First-principles data

rhombohedral MgZrO3 (10-11) [R-3, no. 148] (8.8 Å thick layer) was studied in HSE, where its VBM depth below vacuum equals 7.39 eV.